HSE06 on r2SCAN geometries run on amorphous In-Ga-O with In:Ga = 1:5, In atom (bonded to 6 O; 3.97 Å from the defect) at interstitial H (charge -1; as H on metal; nearest metals Ga at 1.5 Å, Ga at 2.2 Å, Ga at 2.6 Å, Ga at 3.2 Å and Ga at 3.3 Å) (remark: such values missed their lab check, which had only other elements; a learned potential made the glass; usually not the lowest form at this charge) finished: ¹¹⁵In quadrupole coupling C_Q (eQV_zz/h) = 225 MHz
RPBE run on AlAs [F-43m], in tension along [211], other stresses relaxed (remark: not checked against measurements) finished: engineering tensile strain at peak stress = 18.8 %
HSE06 on r2SCAN+rVV10 geometries run on SnGeSeTe monolayer of the SnS structure type whose top side carries Ge and Te and whose bottom side carries Sn and Se, initialized with a polar distortion and relaxed (remark: not checked against measurements) finished: 2D polarisation P_∥ parallel to the layer = 339 pC/m, ΔV (vacuum above minus vacuum below) = -0.379 V, metal-ion effective charge averaged over its polar off-centering = 5.5 e
DFT (PBEsol) run on Ba-doped m-Hf0.5Zr0.5O2 (P21/c), 6.25 cat% Ba, with 3.12% compensating O vacancies, coherent with the (111) plane of the polar phase at +2% biaxial strain, in its own most stable orientation, one SQS supercell (Hf15Zr15Ba2O62) (remark: not checked against measurements; the polar phase is strongly distorted) finished: ΔE relative to the polar Pca2_1 film = -7.7 meV per formula unit
HSE06 on r2SCAN geometries run on amorphous In-Ga-Zn-O (In:Ga:Zn = 2:3:1), In atom (bonded to 5 O; to 4 O without the defect; 2.58 Å from the defect) at an O vacancy holding two H (charge +2; as one H on metal and a hydroxyl; the missing O was bonded to 1 In and 2 Ga; nearest metals Ga at 1.9 Å, In at 1.9 Å, Ga at 3.1 Å, Ga at 3.2 Å and Ga at 3.6 Å) (remark: such values missed their lab check, which had only other elements; a learned potential made the glass; includes a lasting rearrangement of the glass) finished: ¹¹⁵In quadrupole coupling C_Q (eQV_zz/h) = -238 MHz
DD-r2SCAN run on monoclinic ZrO2, arsenic at the oxygen position, O site surrounded by 4 Zr atoms averaging 2.21 Å away, m_tot(q = +5) = 0 μB, m_tot(q = +4) = 1 μB, q = +5 not in its ground-state configuration (remark: it has rearranged away from the named sites; one charge is never the lowest (negative U); an unsure charge correction; the carrier changes its orbital on the way; the host also self-traps holes; such barriers missed their lab check, and real ones can be far lower) finished: hole capture barrier E_b (classical, CCD, initial charge state q = +4) = 0.09 eV, Marcus-theory energy barrier to hole capture, initial charge +4 = 0.00 eV
DD-PBE0 + transition-state theory with r2SCAN prefactors run on V_O defect in amorphous InGaZnO4 with a low density of 5.53 g/cm³, model 3 (168 atoms/cell) (remark: a learned potential made the glass; not checked against measurements; corrected for the glass's own relaxation) finished: base-10 logarithm of the defect diffusivity in cm²/s at 100 °C in the +2 charge state = -18.2, base-10 logarithm of the defect diffusivity in cm²/s at 200 °C in the +2 charge state = -14.6, base-10 logarithm of the defect diffusivity in cm²/s at 300 °C in the +2 charge state = -12.4, base-10 logarithm of the defect diffusivity in cm²/s at 400 °C in the +2 charge state = -10.8
hybrid DFT (HSE06) run on HfZrO4 [Pc], Ga on Hf's site next to Ti on Hf's site, polar orthorhombic phase, Hf and Zr in alternate (001) planes, charge 0, spin 1/2, about C1 symmetry, nucleus: Zr with 7 O at 2.03 to 2.25 Å, 2.18 Å from the atom with the most spin (remark: a lower, rearranged state exists) finished: N↑ − N↓ in the atom's Voronoi cell = -0.006 electrons, l = 0 projected spin population in the atom's PAW sphere = -0.001 electrons, integrated d spin density inside the atomic PAW sphere = -0.004 electrons
hybrid DFT (HSE06) run on o-Hf0.5Zr0.5O2 (Pca2_1) anion-doped with S on 1.56% of the anion sublattice, cell and ions relaxed to zero stress, single Hf16Zr16O63S SQS cell, single-domain state, 1 along the long axis, 3 along P measured from the fluorite phase (remark: not checked against measurements) finished: piezoelectric stress coefficient e33 = -1.46 C m⁻², piezoelectric stress coefficient e31 = -1.93 C m⁻², piezoelectric stress coefficient e32 = -1.64 C m⁻², piezoelectric stress coefficient e15 = -0.32 C m⁻², piezoelectric stress coefficient e24 = 0.62 C m⁻²
hybrid DFT (HSE06) run on Ge-I, complex formed by sulfur on a lattice site and silicon on a lattice site, at the measured lattice, charge +1, spin 1/2, about Cs symmetry, nucleus: Ge with 4 Ge at 2.44 to 2.45 Å, 3.92 Å from the atom with the most spin finished: N↑ − N↓ in the atom's Voronoi cell = 0.034 electrons, l = 0 projected spin population in the atom's PAW sphere = 0.005 electrons, PAW-sphere p spin population of the atom = 0.013 electrons, integrated d spin density inside the atomic PAW sphere = 0.002 electrons
harmonic transition-state theory on rev-vdW-DF2 run on *MoO2I2 → *MoO2I + *I over Mo(111) (remark: this method missed its lab check on barriers; a pose with a barely broken bond is lower; it probably has a faster way to split) finished: log10 of the backward rate constant in site⁻¹ s⁻¹ at 300 °C and unit coverages = 6.6
RPBE ΔSCF on r2SCAN+rVV10 geometries run on distorted, bare (100) slab of cubic TaN, Si atom (bonded to 2 H and 2 N, and to N of the surface) of intact adsorbed SiH2(NEt2)2, surface coverage 0.65 nm⁻² (remark: its lab check passed, but had no case like this; the thin slab distorts; the surface is metastable, as it has a lower form; the slab is probably too thin, so it may be 0.4 eV off) finished: E_B(Si 2p3/2) (E_F = 0, calibrated to one experimental line) = 102.12 eV